Na₃AsSe₄ (I-43m, cubic) by PBEsol => elastic constant C44 2.50 GPa, polycrystalline P-wave velocity 2.736 km/s
VMgI₄ (P2/m, monoclinic) by rVV10 => magnetic moment 0.50 μ_B/atom
ScMg₄Sr (F-43m, cubic), uniaxial strain ∥ [110]: +1.6% by BEEF-vdW => average DOS within approximately ±0.2 eV of the Fermi level 0.872 states/eV per atom, strain energy 1.180 meV per atom, uniaxial stress (tension positive) 0.826 GPa
Al₄In₄NAs₇ (R3m, rhombohedral) by r2SCAN => density ρ 4.814 g/cc, mean nearest-neighbour distance 2.409 Å, lattice constant a 4.072 Å, lattice parameter c 79.69 Å, average of the 4 shortest interatomic distances from the N site 2.275 Å
Nb₃Se (Pm-3n, cubic) by HSE06 => heat of formation -0.28 eV per atom
PbGeSi₂O₈ (Immm, orthorhombic) by WC => calculated Eg 0.90 eV
Ag₂NaRbSe₂ (P-3m1, trigonal) by HSE06 => density ρ 5.126 g/cc, mean nearest-neighbour distance 2.879 Å, lattice constant a 4.553 Å, lattice parameter c 8.701 Å, average of the 12 shortest interatomic distances from the Rb site 3.668 Å
Lu₆TeO₁₂ (R-3, rhombohedral) by PBEsol (remark: without LO-TO splitting) => highest Γ-point phonon frequency 685 cm^-1
Sn₃Si₆C (Imm2, orthorhombic), +3% isotropic strain within the (001) plane by PBEsol => longest C–X distance (X = first-shell neighbor) 2.327 Å, out-of-plane strain ε⊥ for the (001) orientation -2.728 %
Ta₂NbHfGe₂ (Cmcm, orthorhombic), P = 10 GPa by r2SCAN => lowest zone-center optical phonon frequency (negative if imaginary) -46.37 cm^-1
AlInBa (I4/mmm, tetragonal) by PBEsol => average DOS within approximately ±0.2 eV of the Fermi level 0.556 states/eV per atom, Hill-averaged shear modulus GH 19.85 GPa, VRH-averaged elastic modulus E 48.37 GPa, elastic constant C11 53.11 GPa, elastic constant C12 23.57 GPa, elastic constant C13 13.25 GPa
GaAgTe₂O₈ (C2/m, monoclinic), in the AgInTe₂O₈ lattice by HSE06 => calculated minimum vertical band gap 2.155 eV
BaZnIn3 (I4mm) by MACE-MPA-0 (machine-learned potential) => cell volume per atom 28.3 A^3/atom
La3P2O (Immm) by HSE06 => average DOS within approximately ±0.2 eV of the Fermi level 0.238 states/eV per atom, Hill-averaged shear modulus GH 48.93 GPa, VRH-averaged elastic modulus E 123.5 GPa, Poisson's ratio νH in the Hill approximation 0.262, polycrystalline P-wave velocity 5.142 km/s, polycrystalline shear wave velocity 2.921 km/s
Pt5Cd (P4/mmm) by HSE06 => calculated Eg 0.00 eV
NiSiS₃ (C2/m, monoclinic) by r2SCAN+rVV10 => lowest zone-center optical phonon frequency (negative if imaginary) 53.30 cm^-1
CuPt-type GaInP₂ by RPA@r2SCAN => heat of formation -0.38 eV per atom
SnLa₂MgO₆ (R-3, rhombohedral), uniaxial strain ∥ [0001]: +0.8% by PBEsol => calculated Eg 4.18 eV
Ca₈N₂Sb₂TeSe (Amm2, orthorhombic) by PBEsol => polycrystalline shear wave velocity 2.958 km/s, Debye temperature ΘD from the average sound velocity 335.0 K
AgRuGa (Pmmm) by PBEsol+DMFT => calculated Eg 0.00 eV
ZrGe₃Si₂N₈ (R-3m, rhombohedral) by r2SCAN (remark: doubtful) => hole conductivity effective mass (directional harmonic mean) 0.960 m0
Mg₂BaO₃ (Immm, orthorhombic), -2.25% isotropic strain within the (010) plane by MACE-MPA-0 (machine-learned potential) => cell volume per atom 13.3 A^3/atom
PtAuAgZn (P4mm) by WC => average DOS within approximately ±0.2 eV of the Fermi level 0.269 states/eV per atom, average band velocity magnitude at EF 10.17 10⁵ m/s
GaIn₄As₃Sb₂ (R3m, rhombohedral), +1.5% biaxial strain in (11-20), no Poisson relaxation by SOGGA => strain energy 4.727 meV per atom, average in-plane stress (σxx + σyy)/2 (tensile > 0) 1.714 GPa
ZnTe (P6₄22, hexagonal), +1.2% isotropic strain within the (11-20) plane by SevenNet-0+D3(BJ) (machine-learned potential) => strain energy 1.582 meV per atom, average in-plane stress (σxx + σyy)/2 (tensile > 0) 0.821 GPa
Pb₃Nb₂TiMg₆ (C2/m, monoclinic) by r2SCAN => mean nearest-neighbour (NN) distance of titanium for a coordination number of 12 3.063 Å, mean nearest-neighbour (NN) distance of niobium for a coordination number of 12 3.071 Å
La₃PSeS (C2, monoclinic) by HSE06 => calculated Eg 0.00 eV
GaAl3BP5 (R3m) by vdW-DF-cx => calculated minimum vertical band gap 0.969 eV
N₃Cl (Cmc2₁, orthorhombic) by LDA => cell volume per atom 14.8 A^3/atom
AgAsS (Pnma) by HSE06 => calculated Eg 0.61 eV
AlGa₂InN₂As₂ (Pm, monoclinic), P = 6 GPa by PET-OMat-S (machine-learned potential) => cell volume per atom 16.9 A^3/atom
RbCuTe (P-6m2) by PBEsol => heat of formation -0.54 eV per atom